{"formula": "InSbSeS2", "sg": "R3m", "xc": "r²SCAN+rVV10", "E_f [eV per atom]": -0.5}
{"formula": "Ti2NbTe6", "sg": "P-31m", "xc": "r²SCAN+rVV10", "E_f [eV per atom]": -0.7}
{"formula": "NaGaBiSb3", "sg": "Pnma", "xc": "r²SCAN+rVV10", "E_f [eV per atom]": -0.2}
{"formula": "Ge5Si", "sg": "Pbam", "xc": "r²SCANh", "E_f [eV per atom]": 0.0}
{"formula": "Gd2Y2O4TeCl2", "sg": "I4/mmm", "xc": "r²SCAN", "E_f [eV per atom]": -3.3}
{"formula": "LuScO3", "sg": "R-3", "xc": "HSE06+D3", "E_f [eV per atom]": -3.7}
{"formula": "Zn8Si18O41(BO3)2", "sg": "C2", "xc": "r²SCAN", "E_f [eV per atom]": -2.7}
{"formula": "ZrCr2", "sg": "I41/amd", "xc": "r²SCAN", "E_f [eV per atom]": 0.1}